DFT results

Within r2SCAN, hexagonal B2 Pa1 (P6/mmm) is found to have a density of 11.69 g/cm³, a formation energy with respect to competing phases of -125 meV/atom, a cohesive energy of the solid of 6.94 eV/atom and a D(E<sub>F</sub>) of 0.49 per eV per atom.
cubic Cu1 Mg1 Rh1 Sn1 (F-43m) was studied in r2SCAN+rVV10, where its density equals 8.28 g/cm³, its formation energy with respect to competing phases equals 89 meV/atom, its cohesive energy of the solid equals 4.14 eV/atom and its D(E<sub>F</sub>) equals 0.38 per eV per atom.
rhombohedral B2 Ca3 Pd7 (R-3m) was studied in r2SCAN, where its density equals 7.41 g/cm³, its formation energy with respect to competing phases equals 22 meV/atom, its cohesive energy of the solid equals 4.60 eV/atom and its D(E<sub>F</sub>) equals 0.19 per eV per atom.
Within r2SCAN, tetragonal Ag3 Sn1 (I4/mmm) is found to have a density of 9.73 g/cm³, a cohesive energy of the solid of 2.93 eV/atom and a D(E<sub>F</sub>) of 0.30 per eV per atom. In experiments on Ag3 Sn1 (Cu3Ti type (oP8), Pmmn), the density is 9.93 g/cm³.
Within PBE, tetragonal In4 Li1 Mg1 (P4/mmm) is found to have a density of 5.69 g/cm³, a formation energy with respect to competing phases of 0 meV/atom, a cohesive energy of the solid of 2.19 eV/atom and a D(E<sub>F</sub>) of 0.46 per eV per atom.
Within r2SCAN, orthorhombic aluminum arsenate (Cmmm) is found to have a density of 5.13 g/cm³, a formation energy with respect to competing phases of 10 meV/atom and a cohesive energy of the solid of 5.14 eV/atom. In the lab, AlAsO4 (trigonal, P3121) shows a density of 3.25 g/cm³ (298 K).
Within r2SCAN+D4, orthorhombic Hg1 I1 S1 Sc1 (Pmmn) is found to have a density of 5.43 g/cm³.
hexagonal Os3 Sc2 Si1 (P6<sub>3</sub>/mmc) was studied in r2SCAN, where its density equals 11.89 g/cm³, its formation energy with respect to competing phases equals 106 meV/atom, its cohesive energy of the solid equals 6.73 eV/atom and its D(E<sub>F</sub>) equals 0.74 per eV per atom.